Task: estimate the r2SCAN meta-GGA result for NaCl-type silver fluoride.
Answer: net magnetic moment μ 0.0 μ_B/atom

Q: What does r2SCAN+rVV10 give for ScHfC$_{2}$N$_{5}$ (C2/m)?
A: The net magnetic moment μ is 0.0 μ_B/atom.

Q: What does r2SCAN+rVV10 give for Bi$_{2}$SnPd$_{2}$ (Pnma)?
A: The net magnetic moment μ is 0.0 μ_B/atom.

Q: What does r2SCAN meta-GGA give for Sn$_{2}$Nb$_{2}$Zr$_{3}$Si (Fmm2)?
A: The net magnetic moment μ is 0.0 μ_B/atom.

Task: estimate the r2SCAN+rVV10 result for WMg$_{2}$Se$_{4}$ (Pmc2$_{1}$).
Answer: net magnetic moment μ 0.0 μ_B/atom

Q: What does r2SCAN+rVV10 give for RuCa$_{2}$O$_{5}$ (P2$_{1}$/c)?
A: The net magnetic moment μ is 0.0 μ_B/atom.

Task: estimate the r2SCAN meta-GGA result for ZnVC (P1) (remark: the magnetic order is undecided).
Answer: net magnetic moment μ 0.0 μ_B/atom

Task: estimate the r2SCAN meta-GGA result for K2SrRu2O7 (I4/mmm).
Answer: net magnetic moment μ 0.0 μ_B/atom

Q: What does r2SCAN+U give for Cu$_{3}$V$_{2}$O$_{8}$ (copper(II) orthovanadate) (R$\bar{3}$m)?
A: The net magnetic moment μ is 0.0 μ_B/atom.

Task: estimate the r2SCAN meta-GGA result for V8Rh (I4/mmm) (remark: the magnetic order is undecided).
Answer: net magnetic moment μ 0.0 μ_B/atom

Task: estimate the DFT (PBEsol) result for PdCu2Sb2 (Pmn21).
Answer: net magnetic moment μ 0.0 μ_B/atom

Q: What does r2SCAN meta-GGA give for BaGe$_{2}$O$_{4}$ (P3)?
A: The net magnetic moment μ is 0.0 μ_B/atom.